LaRh5Ge2 (lanthanum rhodium germanide) (Immm, #71) / DFT-r2SCAN / hyperbolic window width: 0.00 eV / avg. Im ε_inter for λ from 800 to 2500 nm: 47
MgPd3Al9 intermetallic (C2/m, #12) / DFT-r2SCAN / hyperbolic window width: 0.00 eV / avg. Im ε_inter for λ from 800 to 2500 nm: 65
Ti4Ni15Sb (P4/mmm) / DFT-r2SCAN / hyperbolic window width: 0.00 eV / avg. Im ε_inter for λ from 800 to 2500 nm: 43
Sc4MgPdZn2 intermetallic (R-3m, #166) / DFT-r2SCAN / hyperbolic window width: 0.00 eV / avg. Im ε_inter for λ from 800 to 2500 nm: 27
AgAu2GaTe4 (silver gold gallium telluride) (I-42m, #121) / r2SCAN+rVV10 / hyperbolic window width: 0.00 eV / avg. Im ε_inter for λ from 800 to 2500 nm: 14
Y4IrAg3 intermetallic (R-3m, #166) / DFT-r2SCAN / hyperbolic window width: 0.00 eV / avg. Im ε_inter for λ from 800 to 2500 nm: 27
LaRhZn11 (C2/m) / DFT-r2SCAN / hyperbolic window width: 0.00 eV / avg. Im ε_inter for λ from 800 to 2500 nm: 58
Sc3Cu2Ga (P4/mmm) / DFT-r2SCAN / hyperbolic window width: 0.00 eV / avg. Im ε_inter for λ from 800 to 2500 nm: 23